Calculated properties

Within DFT (PBE), the (100) surface plane of orthorhombic TiNbSi₂ (Immm, No. 71) (thickness t = 5.4 Å) is found to have a surface formation energy of 1.93 J m⁻².
Within optB88-vdW, Sb substituting for Te (next to 3 Nb) in NbWSe2Te2 (P3m1) (1 in 8) is found to have a near-Fermi-level density of states (DOS, window half-width ≈ 0.4 eV) of 0.456 states/eV per atom.
Cd_Zn in orthorhombic TaZnB₄ (Pmmm, No. 47) (substitution level 1/4) was studied in DFT (PBE), where its near-Fermi-level density of states (DOS, window half-width ≈ 0.4 eV) equals 0.185 states/eV per atom.
monoclinic ordered In₀.₂₅Al₀.₇₅As (Cc, No. 9) was studied in MACE-MPA-0+D3(BJ) (machine-learned potential), where its E_form equals -0.35 eV atom⁻¹.
The (110) surface of MgLiBi (F-43m) (4.6 Å film) was studied in rSCAN (remark: doubtful: it includes the strain energy of another functional's geometry), where its surface formation energy equals 0.13 J m⁻².
The (11-20) surface plane of wurtzite BN (thickness t = 3.8 Å) was studied in HSE06@PBE, where its calculated band gap equals 3.54 eV. When bulk BN (hexagonal, P63/mmc) is measured, the band gap is 5.8 eV (direct).
Within PBE+D3, the (010) surface of Al3AsSb2 (Imm2) (6.4 Å film) is found to have an E_vac − E_VBM of 5.12 eV.
A sheet of triclinic SnSeS (P1, No. 1) (1 ML) was studied in HSE06@PBE (remark: doubtful), where its electron affinity (EA) equals 5.05 eV.
A (10-10) film of AlAs (thickness ≈ 14 Å, P substituted for the outermost As) was studied in DFT (PBEsol), where its nearest-neighbor distance averaged over all atoms equals 2.397 Å, its z_max − z_min of the atomic positions equals 11.72 Å and its nearest-neighbor distance between a substituted site and the rest of the film equals 2.264 Å.
The (10-11) surface of hexagonal La2O3 (P-3m1) (8.9 Å film) was studied in vdW-DF2, where its electron affinity (EA) equals 0.84 eV. Measurements on La2O3 (P-3m1) find an electron affinity of 1.9 eV.
Within DFT (PBE), the (11-20) surface plane of rhombohedral ordered AlP₀.₇₅As₀.₂₅ (R3m, No. 160) (thickness t = 3.9 Å) is found to have a surface formation energy of 0.66 J m⁻².
Within DFT (PBE), a neutral Hf vacancy in Hf2S (P63/mmc) (24-atom cell, S-rich) is found to have an E_form of 1.27 eV.